r2SCAN-D4//ωB97X-D3(BJ) predicts that the gas-phase dissociation RhCp(C2Me2)(CO) → RhCp(C2Me2) + CO (C2Me2: 2-butyne) (remark: not checked against measurements) has a D_0 of 1.50 eV.

r2SCAN-D4//ωB97X-D3(BJ) gives the vapor-phase elimination of atomic S from MoSCl₃ to give MoCl₃ (remark: not checked against measurements) a D_0 of 4.33 eV.